Computed values

Compound, Case, Method, Remark, Result
hydroxylated α-Al₂O₃(0001) (15.3 bridging OH/nm²), "C atom (in C4H10AlO2; bonded to H, O and 2 C) of the adsorbed product of the step O-AlMe(OiPr)* + H2O2 → O-Al(OMe)(OiPr)* + H2O (earlier: AlMe2(OiPr) monomer binds at O-H and loses Me as CH4), coverage 0.73 per nm²", HSE06 ΔSCF on r²SCAN+rVV10 geometries, "its lab check passed, but had no case like this; the product may have lower forms", "core-level C 1s binding energy (from the vacuum level of the adsorbate-free surface, calibrated to one measured line) 290.11 eV"
amorphous oxide with a metal composition of In:Ga:Zn = 3:1:2, "H atom (of a hydroxyl; nearest O at 0.976 and 1.97 Å; its O has Zn at 2.08 Å (which has 5 O), In at 2.16 Å (6 O)) at interstitial H (charge +1; as a hydroxyl; nearest metals In at 2.4 Å, In at 2.4 Å, Ga at 2.4 Å, Zn at 2.6 Å and Zn at 3.2 Å)", LAK on r²SCAN geometries, "such values missed their lab check, which had only other elements; a learned potential made the glass", quadrupole coupling C_Q of ²H 0.256 MHz; field-gradient asymmetry η 0.07
amorphous oxide with a metal composition of In:Ga:Zn = 3:2:1, "O atom (bonded to 2 In and 1 Ga; to 3 In and 1 Ga without the defect; 3.40 Å from the defect) at an O vacancy with one H 6.8 Å away (charge +1; as H on metal; the missing O was bonded to 2 In, 1 Ga and 1 Zn; the metals nearest to the vacant site are Zn at 1.9 Å, In at 1.9 Å, Ga at 2.3 Å, In at 2.5 Å and In at 3.4 Å)", LAK on r²SCAN geometries, such values missed their lab check; a learned potential made the glass; includes a lasting rearrangement of the glass, quadrupole coupling C_Q of ¹⁷O 4.41 MHz
layered hexagonal (held flat) GaN with In on 16.7% of the cation sites, "clamped to the wurtzite phase's (0001) plane at +2% biaxial strain, one quasi-random Ga40In8N48 cell", DFT (LDA), not checked against measurements, energy relative to the wurtzite film 458.4 meV per formula unit
clean (10-10)-oriented GaN surface, "surface N atom (bonded to H and 3 Ga; level with the adsorbate-free surface's top heavy atom) beside the adsorbed product of the step H2 → H* + H* (H2 dissociates at a bond to H), coverage 1.01 per nm²", HSE06 ΔSCF on r²SCAN+rVV10 geometries, "its lab check passed, but had no case like this; the product may have lower forms", "core-level N 1s binding energy (from the vacuum level of the adsorbate-free surface, calibrated to one measured line) 402.66 eV; core-level N 1s binding-energy shift (relative to the substrate's own line) 0.87 eV"
amorphous indium-zinc oxide (2:1 In:Zn), "O atom (neighbours Zn at 2.06 Å (which has 4 O), In at 2.12 Å (5 O), In at 2.16 Å (5 O), In at 2.52 Å (6 O); 1.9 Å from the defect) at an O vacancy (charge +2; the missing O was bonded to 3 In; nearest metals In at 1.9 Å, In at 2.2 Å, In at 2.5 Å, In at 3.0 Å and In at 3.2 Å)", r²SCAN with a full core hole, such values missed their lab check; a learned potential made the glass, shift of the onset of the O K-edge absorption (relative to the same atom without the defect) -0.37 eV; shift of the centroid of the O K-edge absorption (relative to the same atom without the defect) 0.01 eV
gaseous Ru(C4H6), name: (butadiene)ruthenium, binary-encounter-Bethe (BEB) theory on G0W0 levels//ωB97X-D3(BJ), not checked against measurements, total electron-impact ionization cross section at 8 eV 0.622 Å²; total electron-impact ionization cross section at 10 eV 2.06 Å²; total electron-impact ionization cross section at 12 eV 3.76 Å²; total electron-impact ionization cross section at 15 eV 6.45 Å²; total electron-impact ionization cross section at 20 eV 10.6 Å²; total electron-impact ionization cross section at 30 eV 15.9 Å²
amorphous indium-zinc oxide (1:2 In:Zn), "O atom (bonded to 3 In and 1 Zn; 2.97 Å from the defect) at interstitial H (charge -1; as H on metal; nearest metals Zn at 1.9 Å, In at 1.9 Å, Zn at 1.9 Å, Zn at 3.2 Å and Zn at 3.2 Å)", HSE06 on r²SCAN geometries, such values missed their lab check; a learned potential made the glass; usually not the lowest form at this charge; includes a lasting rearrangement of the glass, quadrupole coupling C_Q of ¹⁷O 3.75 MHz